Simulation summary

Formula	Symmetry	Case	Method	Remark	Energy per atom referenced to the P-6m2 structure [meV per atom]
delta-gallium selenide	-	-	PET-OMAD-S (machine-learned potential)	doubtful: it includes the strain energy of another functional's geometry	0.20
AuCu intermetallic	Pm-3m	-	PET-OMAD-S (machine-learned potential)	-	-66.33
InSe (indium monoselenide)	F-43m	-	LDA	doubtful: it includes the strain energy of another functional's geometry	279.1
3C-silicon carbide	-	-	PET-OMat-S (machine-learned potential)	doubtful: it includes the strain energy of another functional's geometry	-497.7
TiCu intermetallic	R-3m	-	r²SCAN	doubtful: it includes the strain energy of another functional's geometry	1.32
cadmium mercury telluride (CdHgTe2)	P-6m2	relaxed from orthorhombic Amm2	PET-MAD-S 1.6 (machine-learned potential)	-	0.00
zirconium titanium nitride (ZrTiN2)	R-3m	-	rSCAN	doubtful: it includes the strain energy of another functional's geometry	-93.40
strontium calcium oxide (SrCaO2)	P4/mmm	-	LDA (VWN)	doubtful: it includes the strain energy of another functional's geometry	-71.32
h-boron nitride	P63/mmc	initial structure: P63/mmc	GFN1-xTB (tight binding)	-	-0.34
indium gallium nitride (InGaN2)	I-42d	-	WC	doubtful: it includes the strain energy of another functional's geometry	-289.0
indium aluminum nitride (InAlN2)	I-42d	-	optB88-vdW	doubtful: it includes the strain energy of another functional's geometry	-381.4
molybdenum niobium nitride (MoNbN2)	I41/amd	-	PBE	doubtful: it includes the strain energy of another functional's geometry	85.10
RhCo intermetallic	R-3m	-	LDA	doubtful: it includes the strain energy of another functional's geometry	20.11
NiAs-type niobium monosulfide	P63/mmc	-	PET-OMat-S (machine-learned potential)	-	334.4